Calculated properties

compound  symmetry  system  functional  remark  result  experimental value
Ba15Cu32O32Pb(001)  I-4m2, #119  -  r²SCAN  -  surface energy γ 0.77 J/m²  -
Fe3GeTe2  P63/mmc  (0001) surface  r²SCAN  -  surface energy γ 0.07 J/m²  -
In(TeO3)F  P21/c  -  HSE06+D3  -  theoretical bandgap energy 4.86 eV  -
O8W2Zr  P-3m1, #164  -  G0W0@r2SCAN (with r2SCAN's spin-orbit coupling added)  -  theoretical direct bandgap Eg,dir (G0W0 with SOC) 5.67 eV; smallest vertical gap minus band gap by single-shot GW including spin-orbit effects 0.00 eV  -
NiIrO4  Cmmm  face: (3 1 1)  a learned potential, on slabs that it relaxed and DFT didn't  -  Wulff-averaged surface energy from slabs optimized by a machine learning interatomic potential without DFT relaxation 1.33 J/m²; surface area share of the dominant form in the equilibrium morphology (slabs relaxed by ML potential, not DFT) 40 %; Wulff shape flatness (MLIP-relaxed slabs, no DFT relaxation) 1.5; elongation of the equilibrium crystal shape from slabs relaxed with a machine-learned potential rather than DFT 1.1; sphericity Ψ of the Wulff construction from slabs optimized with a machine-learned interatomic potential and not with DFT 0.88; Wulff area fraction of {311} from slabs relaxed with a machine-learned potential and not with DFT 23 %  -
Al5Co2  P63/mmc, #194  -  r²SCAN  -  shear modulus μ 95 GPa; E 231 GPa  -
FMg2N  I41/amd, #141  -  r²SCAN  -  ρ 3.10 g/cm³; E_compound − E_competing phases 4 meV per atom; cohesive energy Ec 4.29 eV per atom  density = 3.07 g/cm³ (tetragonal, X-ray density, powder X-ray diffraction)
InN8Ti7  Fm-3m, #225  -  r²SCAN  -  magnetic moment per atom 0.00 Bohr magnetons per atom  -
O13Sr5V3  P63/m, #176  neutral point defect Vac_V  r²SCAN  -  total magnetic moment change ΔM upon vacancy formation 1 Bohr magnetons  -
BaPt5Si2(001)  Immm, #71  -  r²SCAN  -  surface energy γ 1.09 J/m²  -
Ba3S5Si  Pnma, #62  neutral point defect V_S, S-rich  r²SCAN  -  ΔEf 3.01 eV  -
Bi2O16Te2W3  C2/c, #15  point defect Sb_Te  the study of a defect in HSE06 (with r2SCAN's lattice and size correction)  -  HSE06 donor ionization energy 2.89 eV; defect acceptor charge transition level (CTL) relative to EV from the HSE06 hybrid functional 1.44 eV; distance of the deepest charge transition level from the closer band edge, calculated with HSE06 1.44 eV  -
ordered Ga0.2Al0.8Sb  Imm2, #44  neutral point defect V_Al, Al-rich  r²SCAN  -  ΔEf 3.02 eV  -
Al4Au3Zr2  P21/c, #14  no spin  r²SCAN  -  theoretical bandgap energy 0.00 eV  -
N5Ti8  P-4m2, #115  -  r²SCAN  −4.75 eV on another face  ΔE_CO* (r2SCAN) -3.67 eV  -
O14Pb5Ti5  P1, #1  -  PBEsol  -  compression modulus 85 GPa  -
Ge2Ni3Y  C2/m, #12  -  r²SCAN  -  ρ 7.69 g/cm³; E_compound − E_competing phases -11 meV per atom; cohesive energy Ec 4.92 eV per atom; density of states at the Fermi level 0.49 per eV per atom  -
Rb2V3O8  P4bm  -  HSE06  -  theoretical bandgap energy 2.94 eV  -
N16Nb15Ru  Fmm2, #42  -  r²SCAN  -  theoretical bandgap energy 0.00 eV  -
L12 InZr3  -  -  r²SCAN  -  ρ 7.25 g/cm³; E_compound − E_competing phases -43 meV per atom; cohesive energy Ec 5.17 eV per atom; density of states at the Fermi level 0.70 per eV per atom  -
Mg4O9Sb2(010)  P-1, #2  -  r²SCAN  -  surface energy γ 1.26 J/m²  -
MnO6TeTl  P312, #149  -  HSE06  -  theoretical bandgap energy 0.00 eV  -
La2MgO2Se2  Ibam  -  r²SCAN  -  theoretical bandgap energy 3.51 eV  -
C2GaNb5(011)  Immm, #71  -  r²SCAN  -  surface energy γ 2.28 J/m²  -
Cu3O6Pb  Cmmm, #65  -  r²SCAN  -  E_form -0.73 eV per atom  -
TaNbS4  Pm  -  r2SCAN+D4  -  shear modulus μ 30 GPa; E 74 GPa  -
CaZn2As2  P-3m1  -  HSE06 with spin-orbit coupling where it matters, at 300 K  -  HSE06 hole DOS mass 0.33 m0  -
chalcopyrite-type GeP2Zn(101)  -  -  r2SCAN+rVV10  -  surface energy γ 1.09 J/m²  -
Ni5PbSc12  Immm, #71  -  r²SCAN  -  shear modulus μ 33 GPa; E 88 GPa  -
MgSi  P21/m, #11  -  r2SCAN, from the Fermi surface  -  directionally averaged Drude plasma energy 3.14 eV  -
K2MgTe2  Ibam  -  the study of doping limits (r2SCAN, against HSE06's band edges)  -  n-type doping limit below the conduction band minimum 0.226 eV; EF − EV at the p-type doping limit 0.16 eV  -
As4Ga4HgS  Cm, #8  -  r2SCAN+rVV10  -  ρ 5.85 g/cm³; E_compound − E_competing phases 17 meV per atom; cohesive energy Ec 3.23 eV per atom  -